Computed values

TASK on r²SCAN geometries gives SiGe (F-43m) with 6.25% of the Si atoms replaced by Mn (1.5×10²¹ cm⁻³) (neutral dopants arranged periodically in an ordered alloy, fixed undoped r2SCAN cell, without spin-orbit interaction) (remark: not checked against measurements; its carriers are neither clearly free nor bound; the valence band edge is ill-defined) a band center of the minority-spin Mn d impurity band in the conduction band relative to E_VBM of 2.31 eV, a lower edge of the minority-spin Mn d resonance in the conduction band relative to the valence band maximum of 1.50 eV, a top of the minority-spin Mn d level in the conduction band above the valence band edge of 3.84 eV, an occupation of the minority-spin Mn d state in the CB of 0.0 % and a minority-spin Mn d conduction-band level weight on Mn of 51 %.